Calculated properties

Task: estimate the r2SCAN result for Si in dilute solid solution in CoGaGe2 (cobalt gallium germanide) (Cmcm).
Answer: heat of solution of Si -0.27 eV, heat of solution of Si at saturation 0.48 eV and change of volume by one atom of Si -3.5 Å³